{"formula": "monoclinic HfO2", "sg": "P2_1/c", "case": "complex formed by F replacing O and a H interstitial, O site, CN = 3 (Hf), d_avg = 2.08 Å, M = 1 μB (q = +1), 0 μB (q = 0), metastable at q = +1", "xc": "DD-r2SCAN + one-dimensional multiphonon theory with HSE06 coupling", "remark": "one charge is never the lowest (negative U); one vibration describes it poorly; other routes probably dominate; depends on where the coupling is taken; such values missed their lab check badly, and real capture can be far faster", "electron capture cross-section σn at 300 K via direct multiphonon emission, defect charge q = +1 before capture [cm²]": 3.3e-17}